We ran r2SCAN+rVV10 on cubic NaCl-structured Ga<sub>0.75</sub>Sc<sub>0.25</sub>N with anion-site O (6.25% of anion sites) compensated by cation-site vacancies (2.08% of cation sites) (stress-free, Ga<sub>35</sub>Sc<sub>12</sub>N<sub>45</sub>O<sub>3</sub> SQS supercell, one configuration) and found that its cell volume per cation is 19.71 Å^3.

We ran r2SCAN+rVV10 on antipolar orthorhombic Pbca ZrO<sub>2</sub> with a boron cation fraction of 6.25% and a compensating oxygen-vacancy concentration of 1.56% of O sites (stress-free, Zr<sub>30</sub>B<sub>2</sub>O<sub>63</sub> SQS supercell, one configuration) and found that its cell volume per cation is 33.62 Å^3.

When silicon-doped o-Hf<sub>0.5</sub>Zr<sub>0.5</sub>O<sub>2</sub> (Pbcn), dopant content 3.12% of cation sites (stress-free, Zr<sub>16</sub>Hf<sub>15</sub>SiO<sub>64</sub> SQS supercell, one configuration) is calculated with r2SCAN+rVV10, the cell volume per cation is 35.99 Å^3.

We ran r2SCAN+rVV10 on wurtzite GaN with Sc on 16.7% of the cation sites ((0001) film at -1% biaxial strain, one quasi-random Ga40Sc8N48 cell, uniform polarization reversal through the layered hexagonal structure) and found that its volume per cation site (TS) is 22.51 Å^3, its c/a ratio at the transition state is 1.583 and its theoretical E<sub>gap</sub> (at the transition state) is 2.59 eV.

When gadolinium- and tantalum-codoped HfO<sub>2</sub>, space group Pbcn (No. 60), cation-site fractions 6.25% Gd and 6.25% Ta (stress-free, Hf<sub>28</sub>Gd<sub>2</sub>Ta<sub>2</sub>O<sub>64</sub> SQS supercell, one configuration) is calculated with r2SCAN+rVV10, the cell volume per cation is 36.65 Å^3.

We ran r2SCAN+rVV10 on wurtzite AlN with 8.33% Ca and 8.33% Hf on the cation sublattice (film orientation (0001), -2% biaxial strain, Al<sub>40</sub>Ca<sub>4</sub>Hf<sub>4</sub>N<sub>48</sub> simulation cell, one quasi-random structure) and found that its cell volume per cation is 21.85 Å^3, its ratio of lattice constants c/a is 1.632, its average internal cell parameter u, in units of c is 0.3796 and its mean in-plane stress (tensile positive) is -8.1 GPa.

When ZrO<sub>2</sub>:Te (Pca2₁, Te on 12.5% of cation sites) (0 GPa, one Zr<sub>28</sub>Te<sub>4</sub>O<sub>64</sub> quasirandom supercell, lowest of the unconstrained ferroelectric switching paths found, 32 formula units) is calculated with r2SCAN+rVV10, the volume per cation site (TS) is 34.64 Å^3 and the theoretical E<sub>gap</sub> (at the transition state) is 3.14 eV.

We ran r2SCAN+rVV10 on wurtzite Al0.75Sc0.25N with Gd on 8.33% of the cation sites (stress-free, one quasi-random Al32Sc12Gd4N48 cell, lowest unconstrained path found for polarization reversal in 48 formula units) (remark: 4f levels left out) and found that its volume per cation site (TS) is 23.90 Å^3, its c/a ratio at the transition state is 1.524 and its theoretical E<sub>gap</sub> (at the transition state) is 3.06 eV.

We ran r2SCAN+rVV10 on layered hexagonal (held flat) GaN with Zr on 6.25% of the cation sites and compensating vacancies on 2.08% of the cation sites (stress-free, one quasi-random Ga44Zr3N48 cell) and found that its cell volume per cation is 22.67 Å^3 and its ratio of lattice constants c/a is 1.427.

We ran r2SCAN+rVV10 on wurtzite GaN with Zn on 16.7% of the cation sites and Si on 16.7% of the cation sites ((0001) film at +2% biaxial strain, one quasi-random Ga32Zn8Si8N48 cell) and found that its cell volume per cation is 22.66 Å^3, its ratio of lattice constants c/a is 1.581, its average internal cell parameter u, in units of c is 0.3810 and its mean in-plane stress (tensile positive) is 8.1 GPa.

When P42/nmc-phase HfO<sub>2</sub> whose cation sites are 6.25% Y and whose O sites are 1.56% vacant, the vacancies compensating the dopant (lattice-matched to the polar phase's (001) plane under +3% biaxial strain, own minimum-energy orientation, cation disorder from a single Hf<sub>30</sub>Y<sub>2</sub>O<sub>63</sub> SQS) is calculated with r2SCAN+rVV10 (remark: the tetragonal cell is distorted, and is tetragonal only on average), the cell volume per cation is 35.27 Å^3 and the mean in-plane stress (tensile positive) is 5.8 GPa.

When wz-GaN with Ge and compensating vacancies on 18.8% and 6.25% of the cation lattice sites, respectively (0 GPa, one Ga<sub>36</sub>Ge<sub>9</sub>N<sub>48</sub> quasirandom supercell, lowest of the unconstrained ferroelectric switching paths found, 48 formula units) is calculated with r2SCAN+rVV10, the volume per cation site (TS) is 22.89 Å^3, the c/a ratio at the transition state is 1.644 and the theoretical E<sub>gap</sub> (at the transition state) is 1.60 eV.